Simulation summary

SOD-MgO; PBE0; calculated VBM–CBM gap: 5.20 eV; vs experiment: MgO (cubic, Fm-3m): band gap 7.5 eV
CoCu (P3m1), +0.75% biaxial strain in the (0001) plane; MACE-MPA-0 (machine-learned potential); E_strained − E_unstrained: 1.441 meV atom⁻¹; average of the two in-plane principal stresses (tension taken as positive): 2.647 GPa
orthorhombic CsNaCd8Bi6 (No. 47), -0.75% equibiaxial strain in (001); PBE; lattice parameter a: 4.872 Å; unit-cell edge length b: 9.708 Å; lattice constant c: 11.31 Å; density: 7.167 g cm⁻³; average distance from each atom to its closest neighbor: 3.135 Å; minimum first-shell coordination distance d_min of Cs: 3.991 Å
orthorhombic Cu2Zn3O5 (No. 44); PBEsol; total magnetic moment per atom: 0.12 Bohr magnetons per atom